{"formula": "wurtzite gallium mononitride", "sg": "P63mc", "case": "Pd_{Ga} center, charge 0, spin 3/2, about C3v symmetry, nucleus: N with 3 Ga at 1.93 to 1.94 Å and 1 Pd at 2.09 Å, 2.09 Å from the atom with the most spin, mean of 4 alike", "xc": "DD-PBE0 on HSE06 geometries", "isotropic part of the nitrogen-14 hyperfine tensor [MHz]": 10.7, "¹⁴N dipolar HFCC A_dip (A∥ = A_iso + 2A_dip) [MHz]": 4.18, "¹⁴N nuclear quadrupole coupling constant [MHz]": 0.94, "Voronoi spin population of the atom [electrons]": 0.327}
{"formula": "the transition state of the gas-phase ligand exchange Co(acac)2 + SiCl4 → Co(acac)Cl + SiCl3OC(CH3)(CHC(CH3)(O))", "case": "quartet path, step 2 of 2; acac: acetylacetonate", "xc": "ωB97X-D3(BJ)", "distance between the Si and O atoms that become bonded in the reaction [Å]": 1.67, "MBO(Si–O) for the bond formed during the reaction": 1.00}
{"formula": "rhombohedral barium metatitanate", "sg": "R3m", "case": "P_{i} center", "xc": "r2SCAN with HSE06 band edges + a polaron self-interaction correction", "remark": "a lower state may be missing; the host's gap is unsure", "(+2/+3) defect level above the top of the valence band [eV]": 3.50, "(+2/+3) defect level below the bottom of the conduction band [eV]": 0.46}
{"formula": "amorphous multicomponent oxide with In, Ga and Zn cations in a mole ratio of 5:1:6", "case": "O atom (bonded to 2 In and 2 Zn; 2.91 Å from the defect) at an O vacancy holding one H (charge +1; as H on metal; the missing O was bonded to 4 Zn; nearest metals Zn at 1.9 Å, Zn at 1.9 Å, Zn at 1.9 Å, Zn at 2.2 Å and Ga at 3.4 Å)", "xc": "LAK on r2SCAN geometries", "remark": "such values missed their lab check; a learned potential made the glass", "C_Q (e²qQ/h) of ¹⁷O [MHz]": -1.69}